Computed values

## wurtzite aluminium phosphide (space group P6₃mc), (11-20) face, 5.8 Å thick film
PET-OMat-S (machine-learned potential) results
surface energy: 0.84 J/m2

## CoNiCu (space group Imm2), (100) face, 4.9 Å thick film
PET-OMat-S (machine-learned potential) results
surface energy: 2.18 J/m2

## SrBaH₄ (space group P4/mmm), (101) face, 3.5 Å thick film
PET-OMat-S (machine-learned potential) results
surface energy: 0.30 J/m2

## modified-fluorite ruthenium(IV) oxide, (110) face, 6.8 Å thick film
AM05 results
remark: doubtful: it includes the strain energy of another functional's geometry
surface energy: 1.90 J/m2